KNaMg2H6 (space group R32) | DFT-HSE06 | calculated electronic band gap 3.84 eV
AlGeSbO6 (space group P4_2nm) | DD-r2SCANH with spin-orbit coupling | calculated electronic band gap 5.38 eV